[HSE06 on r2SCAN geometries] amorphous InGaZnO₄ with a low mass density of 5.24 g cm⁻³, Zn atom (bonded to 4 O; 3.08 Å from the defect) at interstitial H (charge +1; as a hydroxyl; nearest metals Zn at 2.6 Å, In at 2.6 Å, In at 2.7 Å, Zn at 2.9 Å and Zn at 3.1 Å) (remark: such values missed their lab check; a learned potential made the glass): quadrupole coupling C_Q of ⁶⁷Zn = 20.4 MHz